Computed values

With r2SCAN+rVV10, we obtain for the etch step (*N)SiCl3 + Cl2(g) → *NCl + SiCl4(g) (Cl2 breaking the last Si-N back bond; once the site has reacted with 2 HCl) on β-Si3N4(0001) with Cl and NH coverages of 6.0 and 6.0 nm⁻² (A_cell = 1.50 nm²) (remark: includes the strain of a crowded layer; one edge is a state of the slab's back) a highest occupied level of the slab (before the step, relative to vacuum) of -6.51 eV, a lowest unoccupied level of the slab (before the step, relative to vacuum) of -1.90 eV and a highest occupied level of the slab (after the step, with any gaseous product gone, relative to vacuum) of -6.34 eV.

Calculations on the reaction O-Si(SiCl3)Cl2* + N2H4 → O-Si(SiCl3)Cl(NHNH2)* + HCl (co-reactant's ligand exchange; following O-H* + Si2Cl6 → O-Si(SiCl3)Cl2* + HCl; the grafted Si is bonded to one O of the surface; SiCl3 = trichlorosilyl) on α-cristobalite SiO2(101) slab with 4.9 single Si–OH groups per square nanometer of surface (A_cell = 1.63 nm²) with r2SCAN+rVV10 yield a highest occupied level of the slab (before the step, relative to vacuum) of -7.78 eV, a lowest unoccupied level of the slab (before the step, relative to vacuum) of -1.76 eV, a highest occupied level of the slab (after the step, with any gaseous product gone, relative to vacuum) of -6.72 eV and a lowest unoccupied level of the slab (after the step, with any gaseous product gone, relative to vacuum) of -1.49 eV.

With r2SCAN+rVV10, we obtain for the etch step SF4(g) → F (on 1 Al) + SF3 (on 1 O) (SF4 breaking its S-F bond) on bare a-Al2O3 (A_cell = 1.11 nm²) (remark: one patch of a glass that a learned potential made) a highest occupied level of the slab (before the step, relative to vacuum) of -7.20 eV, a lowest unoccupied level of the slab (before the step, relative to vacuum) of -2.90 eV and a change in the cell's outward dipole (with the products adsorbed, from the surface before the step) of -0.11 e Å.

With r2SCAN+rVV10, we obtain for the etch step (*Si)2(*SiCl)Si• + Cl2(g) → (*Si)2(*SiCl)SiCl + Cl(g) (the dangling bond taking Cl from Cl2) on Si(100)-(2×1), with one Cl on each dimer atom (1.18 nm² cell) (remark: its k-points omit Γ, so the gap may be too wide) a highest occupied level of the slab (before the step, relative to vacuum) of -6.07 eV, a lowest unoccupied level of the slab (before the step, relative to vacuum) of -4.94 eV and a highest occupied level of the slab (after the step, with any gaseous product gone, relative to vacuum) of -6.21 eV.